Calculated properties

- AlNbTi6C4 (P-6m2, no. 187): HSE06 hybrid DFT calculated band gap 0.00 eV
- Mg2Na2PAs (P4mm, no. 99): PET-OMAD-S (machine-learned potential) VRH shear modulus G 20.34 GPa, Hill-averaged Young's modulus 51.20 GPa, elastic stiffness constant C11 77.32 GPa, elastic stiffness constant C12 9.16 GPa, elastic stiffness constant C13 19.97 GPa, elastic stiffness constant C33 65.62 GPa
- Al4TiAg3 (P4/mmm, no. 123), with the lattice vectors of Ag3CoAl4: HSE06 hybrid DFT calculated band gap 0.00 eV
- Ge4SSeTe2 (R3m): MACE-MPA-0 (machine-learned potential) lowest zone-center optical phonon frequency (negative if imaginary) 40.82 cm^-1
- HgMg3S4 (Cmmm, no. 65), shear strain of +5.4% between the [100] and [010] directions: r2SCAN meta-GGA strain energy 7.901 meV/atom, shear stress component 2.513 GPa
- NbTiSc2Ge2 (P-4m2, no. 115): HSE06 hybrid DFT lowest zone-center optical phonon frequency (negative if imaginary) 129.9 cm^-1
- Hf3Sn (Pm-3n): r²SCAN+D3(BJ)+SOC E_form -0.27 eV/atom
- AlCuPdIr (F-43m, no. 216), uniaxial ε_[110] = +1%, ε_⊥ = 0: GAM calculated band gap 0.00 eV